YMgPt (Pnma); r²SCAN; ω_p: 3.66 eV; √⟨v_F²⟩: 4.73 ×10⁵ m/s; ρ·λ: 18.8 ×10⁻¹⁶ Ω m²; ω_p,min: 2.83 eV; max. plasma freq.: 4.32 eV; figure of merit ρλ along the optimal transport axis: 12.5 ×10⁻¹⁶ Ω m²
DyMg3 (Fm-3m); r²SCAN; ω_p: 4.74 eV; √⟨v_F²⟩: 6.77 ×10⁵ m/s; ρ·λ: 14.9 ×10⁻¹⁶ Ω m²
SrCa2In2Ge (Cmcm); r²SCAN; ω_p: 2.76 eV; √⟨v_F²⟩: 4.97 ×10⁵ m/s; ρ·λ: 34.1 ×10⁻¹⁶ Ω m²; ω_p,min: 1.33 eV; max. plasma freq.: 4.37 eV; figure of merit ρλ along the optimal transport axis: 14.5 ×10⁻¹⁶ Ω m²
Sc2Hf2N3 (C2/m); r²SCAN; ω_p: 3.04 eV; √⟨v_F²⟩: 3.81 ×10⁵ m/s; ρ·λ: 21.5 ×10⁻¹⁶ Ω m²; ω_p,min: 2.93 eV; max. plasma freq.: 3.21 eV; figure of merit ρλ along the optimal transport axis: 20.9 ×10⁻¹⁶ Ω m²
La2MnGe3 (Pmm2); r²SCAN; ω_p: 2.80 eV; √⟨v_F²⟩: 3.88 ×10⁵ m/s; ρ·λ: 27.1 ×10⁻¹⁶ Ω m²; ω_p,min: 2.47 eV; max. plasma freq.: 3.13 eV; figure of merit ρλ along the optimal transport axis: 23.8 ×10⁻¹⁶ Ω m²
TaFeSi2 (Immm); r²SCAN; ω_p: 2.20 eV; √⟨v_F²⟩: 2.61 ×10⁵ m/s; ρ·λ: 28.5 ×10⁻¹⁶ Ω m²; ω_p,min: 1.92 eV; max. plasma freq.: 2.39 eV; figure of merit ρλ along the optimal transport axis: 24.6 ×10⁻¹⁶ Ω m²
Mg5Ag2Ga2 (C2/m); r²SCAN; ω_p: 5.05 eV; √⟨v_F²⟩: 8.39 ×10⁵ m/s; ρ·λ: 17.3 ×10⁻¹⁶ Ω m²; ω_p,min: 4.67 eV; max. plasma freq.: 5.28 eV; figure of merit ρλ along the optimal transport axis: 15.4 ×10⁻¹⁶ Ω m²
FeNbTe2 (P2_1/c); r²SCAN+rVV10; ω_p: 1.29 eV; √⟨v_F²⟩: 2.42 ×10⁵ m/s; ρ·λ: 77.9 ×10⁻¹⁶ Ω m²; ω_p,min: 0.72 eV; max. plasma freq.: 1.61 eV; figure of merit ρλ along the optimal transport axis: 51.1 ×10⁻¹⁶ Ω m²
SrPdZrTe3 (P2_1/m); r²SCAN+rVV10; ω_p: 0.81 eV; √⟨v_F²⟩: 2.57 ×10⁵ m/s; ρ·λ: 210 ×10⁻¹⁶ Ω m²; ω_p,min: 0.50 eV; max. plasma freq.: 1.05 eV; figure of merit ρλ along the optimal transport axis: 133 ×10⁻¹⁶ Ω m²
V4NiGa (Cmmm); r²SCAN; ω_p: 4.51 eV; √⟨v_F²⟩: 3.97 ×10⁵ m/s; ρ·λ: 10.3 ×10⁻¹⁶ Ω m²; ω_p,min: 3.02 eV; max. plasma freq.: 5.11 eV; figure of merit ρλ along the optimal transport axis: 7.96 ×10⁻¹⁶ Ω m²
Rh3Pt12Zn (P4/mmm); r²SCAN; ω_p: 5.16 eV; √⟨v_F²⟩: 3.52 ×10⁵ m/s; ρ·λ: 7.69 ×10⁻¹⁶ Ω m²; ω_p,min: 3.82 eV; max. plasma freq.: 5.71 eV; figure of merit ρλ along the optimal transport axis: 6.38 ×10⁻¹⁶ Ω m²
Ba2Ag2Au4Al (I4/mmm); r²SCAN; ω_p: 4.80 eV; √⟨v_F²⟩: 8.29 ×10⁵ m/s; ρ·λ: 18.6 ×10⁻¹⁶ Ω m²; ω_p,min: 3.92 eV; max. plasma freq.: 5.18 eV; figure of merit ρλ along the optimal transport axis: 16.3 ×10⁻¹⁶ Ω m²